DFT results

Within r²SCAN+D3(BJ), TiTe3 (P2_1/m, #11) (+3% strain along the [100] axis, no transverse cell relaxation) is found to have a N(E) within ~0.2 eV of EF of 0.327 states/eV per atom and a uniaxial stress (+ tensile, − compressive) of 1.834 GPa.

ordered In0.5Ga0.5Cl3 (C2, #5) was studied in rev-vdW-DF2, where its electron effective mass m* equals 0.50 m_e.

Within r²SCAN+rVV10, PtZrVTe6 (Cm, #8) is found to have a max. atomic spin moment ms of 1.923 μ_B.

Within EAM (force field), TaCuAl (Imma, #74) (remark: doubtful: it relaxed to a cell whose proportions differ from the given one's by over 8%) is found to have a mean atomic volume of 15.2 Å3/atom.

Within DFT (PBEsol), ZnV2Se4 (C2/m, #12) (+1.5% equibiaxial strain in (001)) is found to have a mean atomic volume of 18.1 Å3/atom.

Ti3VB4 (Cm) (+1.5% uniaxial strain along [100]) was studied in SevenNet-l3i5 (machine-learned potential), where its mean atomic volume equals 10.2 Å3/atom.

Ti5In4Si (P4/mmm, #123) was studied in hybrid DFT (HSE06), where its N(E) within ~0.2 eV of EF equals 0.372 states/eV per atom.

Within PET-OMat-S (machine-learned potential), ScAgZrSe4 (Imma, #74) is found to have a mean atomic volume of 25.7 Å3/atom.